Simulation summary

Q: What does LC-ωPBE + transition-state theory with a kT/h prefactor give for a Si dangling bond (backed by three Si, a centre of the Pb family) near the interface of SiO2 on Si(001) (0.9 Å into the Si from interface 1, total charge 0, reaction: Si• + H2 → Si-H + H) (remark: one path at one site in one model; the released atom ends up bonded, not free; the same calculation in HSE06 missed its lab check)?
A: The log10(k$_{forward}$ [s⁻¹]), ZPE included, at 125 °C is 3.9 and the log10(k$_{forward}$ [s⁻¹]), ZPE included, at 400 °C is 7.8.